| Compound | Case | Functional | Remark | Binding energy (positive if bound) relative to interstitial H 6.8 Å into the 4H-SiC (Fermi level at the VBM of 4H-SiC) [eV] | Binding energy (positive if bound) relative to interstitial H 6.8 Å into the 4H-SiC (Fermi level at mid-gap of 4H-SiC) [eV] | Binding energy (positive if bound) relative to interstitial H 6.8 Å into the 4H-SiC (Fermi level at the CBM of 4H-SiC) [eV] |
|---|---|---|---|---|---|---|
| a Si dangling bond (backed by three C) with added H near the interface of SiO2 on 4H-SiC(11-20) | 0.8 Å into the 4H-SiC from interface 1 | r2SCAN | one site in one model; a lower structure may be missing; the same calculation in HSE06 missed its lab check | 1.48 | 3.90 | 2.61 |